First-principles data

When V3Si on Ge(110) is calculated with DFT-r2SCAN, the specific interfacial energy is 0.843 J m-2. When Lu on a GaAs(001) substrate is calculated with DFT-r2SCAN, the specific interfacial energy is -3.01 J m-2. We ran DFT-r2SCAN on ScSi on a SiGe(110) substrate and found that its specific interfacial energy is 0.984 J m-2. When Tl on an InAlAs2(001) substrate is calculated with DFT-r2SCAN, the specific interfacial energy is 0.666 J m-2. When Tl on CdS(000-1) is calculated with DFT-r2SCAN, the specific interfacial energy is 0.161 J m-2. When NiSi on an InP(001) substrate is calculated with DFT-r2SCAN, the specific interfacial energy is 1.12 J m-2. We ran DFT-r2SCAN on Tl on CdZnTe2(001) and found that its specific interfacial energy is 0.129 J m-2. When Lu3Si5 on a Ge(001) substrate is calculated with DFT-r2SCAN, the specific interfacial energy is 0.859 J m-2. When Pt2Si on a BP(110) substrate is calculated with DFT-r2SCAN, the specific interfacial energy is 1.47 J m-2. We ran DFT-r2SCAN on Ru on an InP(110) substrate and found that its specific interfacial energy is 0.801 J m-2. When Sr on an AlSb(110) substrate is calculated with DFT-r2SCAN, the specific interfacial energy is -1.79 J m-2. When Ho on a Cd2SeTe(001) substrate is calculated with DFT-r2SCAN, the specific interfacial energy is -2.77 J m-2. When RhSi on a CdTe(001) substrate is calculated with DFT-r2SCAN, the specific interfacial energy is 1.16 J m-2. When Ir on an InGaAs2(110) substrate is calculated with DFT-r2SCAN, the specific interfacial energy is 0.937 J m-2. We ran DFT-r2SCAN on LaSi on an AlGaSb2(001) substrate and found that its specific interfacial energy is -0.146 J m-2. We ran DFT-r2SCAN on C49-TiSi2 on AlSb(001) and found that its specific interfacial energy is 1.15 J m-2. We ran DFT-r2SCAN on GdSi2 on Si(001) and found that its specific interfacial energy is 0.771 J m-2. We ran DFT-r2SCAN on Ca on ZnS(110) and found that its specific interfacial energy is -5.70 J m-2. We ran DFT-r2SCAN on IrSi on an InAs(001) substrate and found that its specific interfacial energy is 1.01 J m-2. We ran DFT-r2SCAN on MoSi2 on an InP(110) substrate and found that its specific interfacial energy is 1.72 J m-2. We ran DFT-r2SCAN on K on an InAlAs2(001) substrate and found that its specific interfacial energy is -0.263 J m-2. We ran DFT-r2SCAN on Pt on a SiGe(110) substrate and found that its specific interfacial energy is -3.43 J m-2. We ran DFT-r2SCAN on Ru on an InAlAs2(001) substrate and found that its specific interfacial energy is 0.983 J m-2. We ran DFT-r2SCAN on Sr on SiGe(110) and found that its specific interfacial energy is -0.829 J m-2.